Calculations on Y3Te2S2 (C2/m) with PET-MAD-S 1.6 (machine-learned potential) yield a volume of 30 Å³/atom.

Calculations on rhombohedral Lu4Sn3PbO14 (lutetium tin lead oxide) (#166) with HSE06 hybrid DFT yield a volume of 13 Å³/atom.

Calculations on tetragonal Mn-Co-Pd compound Mn4CoPd15 (#123) with MACE-MPA-0 (machine-learned potential) yield a volume of 15 Å³/atom.

With SevenNet-l3i5 (machine-learned potential), we obtain for hexagonal GaBr2I (#194) a volume of 40 Å³/atom.

Calculations on triclinic C32H26P2O4 (#2) with rVV10 yield a volume of 9 Å³/atom.

With MACE-MPA-0 (machine-learned potential), we obtain for Pb2SnMg2Se5 (I4mm) a volume of 27 Å³/atom.

Calculations on Ag2Zn3In3 (R32) with PET-OMat-S (machine-learned potential) yield a volume of 20 Å³/atom.

With r2SCAN meta-GGA, we obtain for monoclinic Zr-Al compound ZrAl6 (#12) a volume of 17 Å³/atom.